Computed values

HSE06 with spin-orbit coupling gives Ba₃BiP (P2₁/c, no. 14) a relative weight of the Rashba component in the HSE06 conduction-band-edge spin texture of 0.00 %, a valley splitting energy at the top of the valence band with the HSE06 hybrid functional of 0.000 meV and a difference between the minimum direct gap and the fundamental gap (HSE06+SOC) of 0.16 eV.